{"formula": "Co-Ag-Cu-Ru compound Co4Ag4CuRu3", "sg": "Cm, monoclinic", "xc": "DFT (PBEsol)", "remark": "doubtful: the cell and its end members may not have kept one structure", "mixing enthalpy with respect to P2/m CoAgCu and P2/m CoAgRu [meV per atom]": 17.74}
{"formula": "Co-Ag-Cu-Ru compound Co4Ag4Cu3Ru", "sg": "Cm, monoclinic", "xc": "HSE06 hybrid DFT", "remark": "doubtful: it includes the strain energy of another functional's geometry", "mixing enthalpy with respect to P2/m CoAgCu and P2/m CoAgRu [meV per atom]": 17.33}